Computed values

[DFT-r2SCAN] Sc-Rh-In compound Sc6Rh2In in Immm, neutral Sc vacancy (V_Sc): change of the net moment by a vacancy = 3.4 μB
[DFT-r2SCAN] (101) Rb2SeCl4 surface in I4/mmm: surface energy = 0.1 J/m2